Computed values

[revPBE+D3] rock-salt NbC (space group Fm-3m): Γ-point TO mode frequency = 556 cm^-1; vs lab value: zone-centre TO phonon 567 cm⁻¹ (zone-centre optical mode, TO and LO not distinguished)
[BLYP] copper(I) nitride (space group Pm-3m) (remark: the highest polar mode's): Γ-point TO mode frequency = 575 cm^-1
[r2SCAN-L] potassium iodide (space group Fm-3m): Γ-point TO mode frequency = 102 cm^-1; vs lab value: zone-centre TO phonon 102 cm⁻¹ (NaCl type)
[r²SCAN] kyawthuite (BiSbO4) (space group C2/c) (remark: the highest polar mode's): Γ-point TO mode frequency = 707 cm^-1
[optB88-vdW] B1 lithium bromide: Γ-point TO mode frequency = 163 cm^-1; vs lab value: zone-centre TO phonon 170.9 cm⁻¹ (300 K)
[HSE06+D3] tetragonal sodium thioantimonate (remark: the highest polar mode's): Γ-point TO mode frequency = 412 cm^-1
[PBE] 1T-PtS2 (space group P-3m1) (remark: it relaxed far from the starting structure; the highest polar mode's): Γ-point TO mode frequency = 317 cm^-1
[r²SCAN] magnesium aluminum oxide spinel (remark: the highest polar mode's): Γ-point TO mode frequency = 675 cm^-1
[PBEsol] rocksalt tin(II) telluride (space group Fm-3m): Γ-point TO mode frequency = 33.3 cm^-1; vs lab value: zone-centre TO phonon 3.2 meV (rock salt, 4 K)
[HSEsol] rock-salt CrN (space group Fm-3m): Γ-point TO mode frequency = 433 cm^-1
[LDA] chalcopyrite AgGaS2 (space group I-42d) (remark: the highest polar mode's): Γ-point TO mode frequency = 362 cm^-1
[revPBE] CoTiO3 (space group R-3) (remark: the highest polar mode's): Γ-point TO mode frequency = 623 cm^-1
[B3LYP] potassium lead chloride (space group P21/c) (remark: the highest polar mode's): Γ-point TO mode frequency = 210 cm^-1
[r2SCAN+D3] scheelite-type lead(II) molybdate (remark: D3 may have made this false; the highest polar mode's): Γ-point TO mode frequency = 769 cm^-1
[HSE06] NdGaO3 (space group Pnma) (remark: the highest polar mode's): Γ-point TO mode frequency = 594 cm^-1
[PBE] perovskite potassium copper trifluoride (space group I4/mcm) (remark: the highest polar mode's): Γ-point TO mode frequency = 459 cm^-1
[PBEsol] cubic boron arsenide (space group F-43m): Γ-point TO mode frequency = 691 cm^-1; vs lab value: zone-centre TO phonon 695 cm⁻¹ (zinc blende, Raman scattering)
[PBE+D3] rocksalt barium monoxide (space group Fm-3m): Γ-point TO mode frequency = 87.7 cm^-1; vs lab value: zone-centre TO phonon 132 cm⁻¹ (cubic)
[revPBE+D3] zincblende gallium(III) arsenide (space group F-43m): Γ-point TO mode frequency = 269 cm^-1; vs lab value: zone-centre TO phonon 8.1 THz (zincblende, 300 K)
[AM05] niningerite (magnesium sulphide): Γ-point TO mode frequency = 238 cm^-1; vs lab value: zone-centre TO phonon 237 cm⁻¹ (NaCl type)
[HSEsol] ZrSnS3 (space group Pnma) (remark: the highest polar mode's): Γ-point TO mode frequency = 347 cm^-1
[BLYP] lithium trivanadate (space group P21/m) (remark: the highest polar mode's): Γ-point TO mode frequency = 994 cm^-1
[PBE+D3] rubidium chlorate (space group R3m) (remark: the highest polar mode's): Γ-point TO mode frequency = 901 cm^-1
[HSEsol] KNb3O8 (space group Cmcm) (remark: the highest polar mode's): Γ-point TO mode frequency = 1033 cm^-1
[r2SCAN+D3] CsCl-type thallium(I) iodide (space group Pm-3m): Γ-point TO mode frequency = 31.3 cm^-1; vs lab value: zone-centre TO phonon 53 cm⁻¹ (CsCl type, infrared absorption)
[r²SCAN] O3-LCO (remark: the highest polar mode's): Γ-point TO mode frequency = 588 cm^-1
[HSEsol] rocksalt lead(II) telluride: Γ-point TO mode frequency = 27.7 cm^-1; vs lab value: zone-centre TO phonon 1 THz, or 33.4 cm⁻¹ (neutron scattering)
[revPBE] RbFeMo2O8 (space group P-3m1) (remark: the highest polar mode's): Γ-point TO mode frequency = 915 cm^-1
[HSEsol] alpha-cesium chloride: Γ-point TO mode frequency = 94.7 cm^-1; vs lab value: zone-centre TO phonon 100 cm⁻¹ (CsCl type, infrared absorption)
[PBE+U] Ag2WO4 (space group Pnn2) (remark: the highest polar mode's): Γ-point TO mode frequency = 854 cm^-1
[PBE+D3] rocksalt rubidium fluoride (space group Fm-3m): Γ-point TO mode frequency = 146 cm^-1; vs lab value: zone-centre TO phonon 154 cm⁻¹
[r²SCAN] wolframite-type nickel(II) tungstate (remark: the highest polar mode's): Γ-point TO mode frequency = 848 cm^-1